Calculated properties

DFT-r2SCAN gives bulk ZnSe (F-43m) in which Cl substitutes for 6.25% of the Se (N_Cl = 1.4×10²¹ cm⁻³) (periodic dopants in charge state q = 0, undoped lattice parameters from r2SCAN, w/o SOC) (remark: not checked against measurements) a v_doped/v_undoped (band velocity at the Fermi surface, supercell folding corrected) of 0.97, a spectral weight of the unfolded band at the Fermi surface of 87 %, a Cl character of the band at the Fermi surface of 4.4 % and a pre-doping band weight on the replaced atom at E_F of 2.7 %.